First-principles data

- V4Nb2N3 (No. 5): LDA density of states within about 0.2 eV of the Fermi level 0.540 states/eV per atom
- HfPt3B (Pm-3m), on the lattice of HfRh3B: AM05 density of states within about 0.2 eV of the Fermi level 0.725 states/eV per atom
- rock-salt InTe, shear strain of +4.5% between the [001] and [110] directions: PBEsol density of states within about 0.2 eV of the Fermi level 0.463 states/eV per atom, mean Fermi velocity 9.987 10⁵ m/s, energy relative to the unstrained cell 2.733 meV/atom, shear stress 0.657 GPa
- Mn2Sr2OTe2F2 (No. 139), lattice fixed to that of Sr2Mn2OSe2F2: LDA density of states within about 0.2 eV of the Fermi level 0.204 states/eV per atom, largest spin moment on one atom 3.817 μB
- GaCd (No. 187), lattice fixed to that of MgGa: v2-sregTM density of states within about 0.2 eV of the Fermi level 0.391 states/eV per atom
- MnFeZn4 (P4/mmm), +1.6% uniaxial strain along [100], other dimensions held: BLYP density of states within about 0.2 eV of the Fermi level 0.565 states/eV per atom, spin polarisation near the Fermi level -27.70 %, largest spin moment on one atom 2.912 μB
- Ir3PtSi4 (P4/mmm): MS1 density of states within about 0.2 eV of the Fermi level 0.521 states/eV per atom
- Nb2PdS4Se2 (No. 12), +0.5% strain applied along the [010] axis: r²SCAN density of states within about 0.2 eV of the Fermi level 0.166 states/eV per atom
- Ag3AsSe4 (P-43m): LDA density of states within about 0.2 eV of the Fermi level 0.463 states/eV per atom
- V3NbTa (No. 8), at 6 GPa: r²SCAN density of states within about 0.2 eV of the Fermi level 1.426 states/eV per atom
- WRh (P4/nmm): LDA density of states within about 0.2 eV of the Fermi level 0.843 states/eV per atom, shear modulus (Hill average) 116.9 GPa, Young's modulus (Hill average) 313.6 GPa, elastic constant C11 437.4 GPa, elastic constant C12 312.6 GPa, elastic constant C13 267.3 GPa
- KTiF2Cl2 (P4/mmm): r²SCAN+rVV10 density of states within about 0.2 eV of the Fermi level 0.354 states/eV per atom, spin polarisation near the Fermi level 100 %, largest spin moment on one atom 0.903 μB
- Ir2HfSc2 (No. 164), +2.25% strain applied along the [11-20] axis: vdW-DF3-opt2 density of states within about 0.2 eV of the Fermi level 0.605 states/eV per atom, energy relative to the unstrained cell 4.055 meV/atom, uniaxial stress, positive in tension 3.074 GPa
- Al2GaZnIn (No. 107): LDA density of states within about 0.2 eV of the Fermi level 0.356 states/eV per atom
- SnTi2Se6 (No. 164): PBEsol density of states within about 0.2 eV of the Fermi level 0.250 states/eV per atom
- Nb2C (P-3m1), -1.2% uniaxial strain along [0001]: MS1 density of states within about 0.2 eV of the Fermi level 0.394 states/eV per atom, mean Fermi velocity 3.243 10⁵ m/s, energy relative to the unstrained cell 2.569 meV/atom, uniaxial stress, positive in tension -4.721 GPa